DFT results

r2SCAN meta-GGA predicts that cubic Y$_4$Rh$_7$Sn$_6$ [Im-3m] has a shear modulus of 72.1 GPa, a Young modulus of 182 GPa, a Poisson's ratio σ of 0.26, a D$_{calc}$ of 8.91 g/cm³, a hydrostatic bulk modulus of 127 GPa and a universal anisotropy index (5G_V/G$_R$ + K$_V$/K$_R$ − 6) of 0.02.

r2SCAN meta-GGA gives tetragonal CaMg$_8$Rh$_4$ [I4/mmm] a shear modulus of 33.2 GPa, a Young modulus of 87.2 GPa, a Poisson's ratio σ of 0.31, a D$_{calc}$ of 4.47 g/cm³, a hydrostatic bulk modulus of 78.0 GPa and a universal anisotropy index (5G_V/G$_R$ + K$_V$/K$_R$ − 6) of 0.94.

r2SCAN meta-GGA predicts that hexagonal La$_3$Ni$_2$IrZn$_3$ [P-62m] has a shear modulus of 27.4 GPa, a Young modulus of 73.8 GPa, a Poisson's ratio σ of 0.34, a D$_{calc}$ of 8.41 g/cm³, a hydrostatic bulk modulus of 78.5 GPa and a universal anisotropy index (5G_V/G$_R$ + K$_V$/K$_R$ − 6) of 0.38.

r2SCAN meta-GGA gives W6Fe7 [R-3m] a shear modulus of 111 GPa, a Young modulus of 286 GPa, a Poisson's ratio σ of 0.28, a D$_{calc}$ of 14.4 g/cm³, a hydrostatic bulk modulus of 219 GPa and a universal anisotropy index (5G_V/G$_R$ + K$_V$/K$_R$ − 6) of 0.18.

r²SCAN+U predicts that beta-MnTe$_2$O$_5$ has a shear modulus of 28.7 GPa, a Young modulus of 74.2 GPa, a Poisson's ratio σ of 0.29, a D$_{calc}$ of 5.21 g/cm³, a hydrostatic bulk modulus of 59.3 GPa and a universal anisotropy index (5G_V/G$_R$ + K$_V$/K$_R$ − 6) of 0.61.

r²SCAN+rVV10 predicts that MgHgTe2 [Pmn21] has a shear modulus of 13.1 GPa, a Young modulus of 35.4 GPa, a Poisson's ratio σ of 0.35, a D$_{calc}$ of 5.86 g/cm³, a hydrostatic bulk modulus of 40.5 GPa and a universal anisotropy index (5G_V/G$_R$ + K$_V$/K$_R$ − 6) of 1.1.

r2SCAN meta-GGA predicts that orthorhombic HfAsSe [Immm] has a shear modulus of 72.6 GPa, a Young modulus of 177 GPa, a Poisson's ratio σ of 0.22, a D$_{calc}$ of 9.12 g/cm³, a hydrostatic bulk modulus of 103 GPa and a universal anisotropy index (5G_V/G$_R$ + K$_V$/K$_R$ − 6) of 0.35.

r2SCAN meta-GGA gives tetragonal MnRh$_5$Al$_4$ [P4/mmm] a shear modulus of 115 GPa, a Young modulus of 290 GPa, a Poisson's ratio σ of 0.26, a D$_{calc}$ of 8.40 g/cm³, a hydrostatic bulk modulus of 205 GPa and a universal anisotropy index (5G_V/G$_R$ + K$_V$/K$_R$ − 6) of 0.01.

r²SCAN+rVV10 predicts that trigonal CuScTe$_2$ [P3m1] has a shear modulus of 26.3 GPa, a Young modulus of 69.3 GPa, a Poisson's ratio σ of 0.32, a D$_{calc}$ of 5.91 g/cm³, a hydrostatic bulk modulus of 62.4 GPa and a universal anisotropy index (5G_V/G$_R$ + K$_V$/K$_R$ − 6) of 0.36.

r2SCAN meta-GGA gives monoclinic MgNb$_2$Se$_4$ [C2/m] a shear modulus of 41.0 GPa, a Young modulus of 104 GPa, a Poisson's ratio σ of 0.27, a D$_{calc}$ of 5.98 g/cm³, a hydrostatic bulk modulus of 73.6 GPa and a universal anisotropy index (5G_V/G$_R$ + K$_V$/K$_R$ − 6) of 0.51.

r2SCAN meta-GGA gives tetragonal Ta$_2$Mo$_3$ [I4/mmm] a shear modulus of 100 GPa, a Young modulus of 265 GPa, a Poisson's ratio σ of 0.32, a D$_{calc}$ of 13.1 g/cm³, a hydrostatic bulk modulus of 248 GPa and a universal anisotropy index (5G_V/G$_R$ + K$_V$/K$_R$ − 6) of 0.43.

r²SCAN+rVV10 gives triclinic GeTeSe [P1] a shear modulus of 12.7 GPa, a Young modulus of 31.7 GPa, a Poisson's ratio σ of 0.25, a D$_{calc}$ of 5.13 g/cm³, a hydrostatic bulk modulus of 15.7 GPa and a universal anisotropy index (5G_V/G$_R$ + K$_V$/K$_R$ − 6) of 4.0. Measurements on GeTeSe (β) find a density of 5.2 g/cm³ (after shock compression).